First-principles data

1. GeSe (amorphous), reaction Ge-Ge + CH3OH → Ge-OCH3 + H-Ge of one molecule with one Ge-Ge bond, at one 2.55 Å bond picked for a low transition state, with the attacked Ge bonded to 1 Se and 3 Ge, and the leaving Ge to 3 Se and 1 Ge at angles of 110°, 110° and 127° to the bond, with the molecule beside it, before it reacts: r2SCAN+rVV10 (remark: a learned potential made the glass; other bonds change too) Bader charge of the attacked Ge 0.28 e, Bader charge of the leaving Ge 0.87 e, Bader charge of the molecule's O -1.22 e, Bader charge of the transferred H 0.60 e